{"formula": "yttrium bismuth oxide (Y3Bi5O12)", "sg": "I-43m", "xc": "r2SCAN", "mean phonon frequency (Y) [cm-1]": 172, "mean phonon frequency (Bi) [cm-1]": 119, "mean phonon frequency (O) [cm-1]": 388}
{"formula": "Ba3OTe2", "sg": "Pnma", "xc": "r2SCAN+rVV10", "mean phonon frequency (Ba) [cm-1]": 88, "mean phonon frequency (O) [cm-1]": 275, "mean phonon frequency (Te) [cm-1]": 82}
{"formula": "MgPtTaO6", "sg": "P42nm", "xc": "r2SCAN", "mean phonon frequency (Mg) [cm-1]": 315, "mean phonon frequency (Pt) [cm-1]": 208, "mean phonon frequency (Ta) [cm-1]": 133, "mean phonon frequency (O) [cm-1]": 454}
{"formula": "CsMgPO4", "sg": "P2_1/c", "xc": "r2SCAN", "mean phonon frequency (Cs) [cm-1]": 56, "mean phonon frequency (Mg) [cm-1]": 374, "mean phonon frequency (P) [cm-1]": 647, "mean phonon frequency (O) [cm-1]": 485}
{"formula": "InSiO3", "sg": "P-31m", "xc": "r2SCAN", "mean phonon frequency (In) [cm-1]": 159, "mean phonon frequency (Si) [cm-1]": 515, "mean phonon frequency (O) [cm-1]": 546}
{"formula": "KCr(C2O4)2·2H2O", "sg": "C2/m", "xc": "r2SCAN+U", "mean phonon frequency (K) [cm-1]": 100, "mean phonon frequency (Cr) [cm-1]": 327, "mean phonon frequency (H) [cm-1]": 1672, "mean phonon frequency (C) [cm-1]": 950, "mean phonon frequency (O) [cm-1]": 498}
{"formula": "Cs4MnSe4", "sg": "Ccce", "xc": "r2SCAN+rVV10", "mean phonon frequency (Cs) [cm-1]": 53, "mean phonon frequency (Mn) [cm-1]": 221, "mean phonon frequency (Se) [cm-1]": 97}
{"formula": "silver tin selenide (Ag4Sn3Se8)", "sg": "R-3m", "xc": "r2SCAN+rVV10", "mean phonon frequency (Ag) [cm-1]": 80, "mean phonon frequency (Sn) [cm-1]": 120, "mean phonon frequency (Se) [cm-1]": 135}